{"formula": "AuCaZn₃", "sg": "I4mm, No. 107", "xc": "PET-OMAD-S (machine-learned potential)", "min. optical phonon freq. at Γ (imag. as negative) [1/cm]": 75.93}
{"formula": "S₂SeTe₃Zn₆", "sg": "P3m1, No. 156", "xc": "PET-OMat-S (machine-learned potential)", "average volume per atom [Å^3/atom]": 25}
{"formula": "IrBiTe", "sg": "P213", "xc": "DFT-LDA", "calculated minimum direct band gap [eV]": 0.836}
{"formula": "TiVGe2Si2", "sg": "C2", "xc": "r2SCAN+rVV10+SOC", "average volume per atom [Å^3/atom]": 14}
{"formula": "tantalum hemicarbide (Ta₂C)", "sg": "P3̄1m, No. 162", "xc": "PET-OMAD-S (machine-learned potential)", "min. optical phonon freq. at Γ (imag. as negative) [1/cm]": 107.0}
{"formula": "MgSc₂Ti", "sg": "P4/mmm, No. 123", "xc": "DFT (PBEsol)", "E_f [eV atom⁻¹]": 0.0}
{"formula": "Zr2AuGa", "sg": "Pmmm", "xc": "DFT (PBEsol)", "electronic DOS in a window of about ±0.2 eV centered on the Fermi energy [states/eV per atom]": 0.856, "average Fermi velocity [10⁵ m/s]": 3.772, "VRH shear modulus G [GPa]": 43.08, "modulus of elasticity (Hill average) [GPa]": 116.5, "directionally averaged bare plasma frequency [eV]": 4.941, "orientation-averaged ρλ product [10⁻¹⁶ Ω m²]": 9.656}
{"formula": "AlB₄N₅", "sg": "I4̄, No. 82", "case": "at 8 GPa", "xc": "PET-OMAD-S (machine-learned potential)", "average volume per atom [Å^3/atom]": 7}
{"formula": "AlCoRu", "sg": "Cmcm, No. 63", "xc": "DFT (PBEsol)", "net magnetic moment μ [Bohr magnetons per atom]": 0.6}
{"formula": "OSSi", "sg": "I2₁2₁2₁, No. 24", "xc": "r2SCAN meta-GGA", "remark": "doubtful: the cell and its end members may not have kept one structure", "ΔE_mix vs. I4̄2d SiS₂ and I4̄2d SiO₂ [meV per atom]": 96.78}
{"formula": "pyrochlore scandium disilicate", "case": "at 4 GPa", "xc": "HSE06+BSE", "binding energy of the lowest Q = 0 exciton [eV]": 0.799, "energy of the first bright exciton [eV]": 5.157, "589 nm refractive index with excitonic contributions included": 2.063, "observed": "Sc2Si2O7 (C2/m) at ambient pressure: refractive index = 1.803 (at 589 nm, greatest principal value)"}
{"formula": "Ba₂OPo", "sg": "P4/nmm, No. 129", "xc": "r2SCAN+D4", "E_f [eV atom⁻¹]": -2.4}